B2GP-PLYP-D3(BJ)//ωB97X-D3(BJ) run on elimination of neutral CO from Mo(CO)(PH3) upon dissociative electron attachment in the gas phase, leaving Mo(PH3)⁻ as loosely associated pieces (remark: not checked against measurements; a ground state's spin is unsure; the neutral has a lower form) finished: thermochemical threshold E_th(0 K) = 1.25 eV
DD-PBE0 on HSE06 geometries run on InGaZnO4 in P2/m, Li on Zn's site next to interstitial F, Ga and Zn ordered in rows, charge -1, spin 1/2, about C1 symmetry, nucleus: Ga with 4 O at 1.82 to 1.87 Å, 1.82 Å from the atom with the most spin finished: e²qQ/h for ⁶⁹Ga = -15.1 MHz, net unpaired spin inside the atomic Voronoi polyhedron = -0.008 electrons
RPBE on r2SCAN geometries run on Sn_Ru in a-Ru46W28N26, averaged over sites (remark: not checked against measurements; a learned potential made the glass; only 1 site gave a value; sites were chosen for an easy hop of the host's atom) finished: binding energy of the solute–V_Ru pair at neighbouring sites (positive = bound) = 0.63 eV
r2SCAN meta-GGA run on AlCV2 in P63/mmc, hexagonal, vacancy-mediated migration of In, on the Al sublattice, in a pair with one Al vacancy (remark: this method missed its lab check) finished: activation energy for diffusion with a frozen-in vacancy concentration = 0.64 eV
r2SCAN molecular dynamics run on β-Si3N4(0001) with 6.0 NH2 and 6.0 NH per nm², after 4.0 exchanges per nm² of NH2 for F, one impact of a neutral 25 eV Ar atom, incident along the normal, aimed at a point 0.1 Å from the highest Si atom, on a line that passes 0.54 Å from H 0.8 Å above the top and 0.95 Å from N at the top, slab at 0 K, depths below the host's highest atom, negative above it (remark: the total energy wasn't well conserved; one trajectory, not a mean) finished: instantaneous slab kinetic energy (t = 45.4 fs) = 6.62 eV, instantaneous slab kinetic energy (t = 46.9 fs) = 6.76 eV, instantaneous slab kinetic energy (t = 86.9 fs) = 9.63 eV, instantaneous slab kinetic energy (t = 102.6 fs) = 8.08 eV, instantaneous slab kinetic energy (t = 117 fs) = 9.25 eV, instantaneous slab kinetic energy (t = 144 fs) = 8.17 eV
r2SCAN+rVV10 run on Rh_6/m-ZrO2(-111) (clean surface), most stable configuration found, no reaction with the surface (remark: this method missed its lab check) finished: E/atom above the bulk metal = 1.88 eV, average binding energy per atom of the supported cluster, free-atom reference (positive = bound) = 3.91 eV, dissociation energy into adsorbed 4-atom and 2-atom clusters = 1.84 eV, dissociation energy into adsorbed 3-atom and 3-atom clusters = 2.48 eV
r2SCAN + T-matrix run on 2H-AlN, point defect Mo_{i}, electrically neutral (remark: not checked against measurements) finished: lowest resonance frequency of phonon scattering from scattering phase shifts, sharp and broad resonances alike = 6.7 THz
optB86b-vdW on r2SCAN geometries run on N6Ta5 in P63/mcm, hexagonal, point defect Zn_{N} (remark: not checked against measurements) finished: E_sol(Zn) vs. bulk Zn and N2 = 3.93 eV